Within r²SCAN+rVV10, trigonal Lu₃Al₅C₆ (space group P31m) is found to have a m*_DOS,e of 1.66 m_0, a lightest principal electron mass of 0.27 m_0, a maximum directional electron effective mass of 2.97 m_0, an energy separation to the next conduction band at the CBM of 1.94 eV, a DOS effective mass md* for holes of 0.82 m_0 and a mh* along the lightest direction of 0.33 m_0.

trigonal SrMg₂Bi₂ (space group P3̄m1) was studied in r²SCAN+rVV10, where its m*_DOS,e equals 0.28 m_0, its lightest principal electron mass equals 0.18 m_0, its maximum directional electron effective mass equals 0.41 m_0, its energy separation to the next conduction band at the CBM equals 0.37 eV, its DOS effective mass md* for holes equals 0.96 m_0 and its mh* along the lightest direction equals 0.42 m_0.